According to HSE12s, substitutional vanadium in Cu (3.7% V) has a near-Fermi-level density of states (DOS, window half-width ≈ 0.4 eV) of 0.279 states/eV per atom, a spin polarization near the Fermi level of -0.16 %, a total magnetization of the cell of 2.891 μ_B and a highest spin magnetic moment among all atomic sites of 2.523 μ_B.
At the DFT (PBEsol) level, Si substituting for Ge in Ba4GeP (Fddd) (1 in 4) shows a near-Fermi-level density of states (DOS, window half-width ≈ 0.4 eV) of 0.643 states/eV per atom.
According to DFT (PBEsol), the point defect Nb_Ta (site 1 of 3) in Ta₂S₃ (P6₃22) (1 in 24) has a near-Fermi-level density of states (DOS, window half-width ≈ 0.4 eV) of 0.439 states/eV per atom.
According to HSE03, a neutral B interstitial in ScHf2Al9 (P4/mmm) (24-atom cell) has a near-Fermi-level density of states (DOS, window half-width ≈ 0.4 eV) of 0.325 states/eV per atom.
At the r²SCAN-L level, the point defect Si_Ni⁰ in NiHf₂Si₃ (Fmmm) (36-atom cell) shows a near-Fermi-level density of states (DOS, window half-width ≈ 0.4 eV) of 0.327 states/eV per atom.
At the HSE06 hybrid DFT level, C substituting for H (9-fold site) in PuH3 (P63/mmc) (16.7% C) (remark: not the ground state) shows a near-Fermi-level density of states (DOS, window half-width ≈ 0.4 eV) of 0.149 states/eV per atom, a spin polarization near the Fermi level of 71.20 %, a total magnetization of the cell of 9.032 μ_B and a highest spin magnetic moment among all atomic sites of 3.948 μ_B.
According to r2SCAN meta-GGA, the point defect Pb_Ti in Ti₂CaO₄ (Cmcm) (1 in 12) has a near-Fermi-level density of states (DOS, window half-width ≈ 0.4 eV) of 0.414 states/eV per atom.
At the DFT (PBEsol) level, Pd₂ZrSi₂ (I4/mmm) shows a near-Fermi-level density of states (DOS, window half-width ≈ 0.4 eV) of 0.516 states/eV per atom.